We ran r2SCAN+rVV10 on an unsupported (001) nanosheet comprising 2 cationic layers of orthorhombic Pca21-HfO2 (polar axis c, 1×2 cell, with 1 × (O²⁻ added on the positive face and O²⁻ taken off on the negative face) per 52 Å² cell, faces named by its polarization as cut) (remark: not checked against measurements; the film left that phase as it relaxed, and what it became depends on the search) and found that its average bond length in cation layer 1 from the positive polar surface is 2.044 Å and its average bond length in cation layer 2 from the positive polar surface is 2.044 Å.
When a T-phase (P42/nmc) ZrO2 (112) film with 8 layers of metal ions and vacuum on both sides (indexed on a 3.6 × 3.6 × 5.2 Å cell, bare) is calculated with r2SCAN+rVV10 (remark: not checked against measurements; it may have no barrier to the lower form; only metastable), the avg. bond length (cation layer no. 1 from the surface, top/bottom avg.) is 2.079 Å, the avg. bond length (cation layer no. 2 from the surface, top/bottom avg.) is 2.163 Å, the avg. bond length (cation layer no. 3 from the surface, top/bottom avg.) is 2.158 Å and the avg. bond length (cation layer no. 4 from the surface, top/bottom avg.) is 2.167 Å.
When a substrate-free Hf0.5Zr0.5O2 film 6 cation layers thick, cut parallel to the (010) plane of the antipolar Pbca crystal (indexed on a 10.0 × 5.2 × 5.1 Å cell, Hf and Zr in alternate planes, at -3% biaxial strain, bare) is calculated with r2SCAN+rVV10 (remark: not checked against measurements), the avg. bond length (cation layer no. 1 from the surface, top/bottom avg.) is 2.046 Å, the avg. bond length (cation layer no. 2 from the surface, top/bottom avg.) is 2.117 Å and the avg. bond length (cation layer no. 3 from the surface, top/bottom avg.) is 2.123 Å.